Ir4Ag2Rh (Cmcm) was studied in LDA (remark: doubtful: it includes the strain energy of another functional's geometry), where its ΔE_mix vs. I4/mmm Ir4Rh3 and I4/mmm Ir4Ag3 equals 116.8 meV per atom. Within HSE06, a (11-20)-oriented surface of LiKS (P63/mmc, no. 194) (6.2 Å thick layer) is found to have a valence band maximum below the vacuum level of 4.81 eV.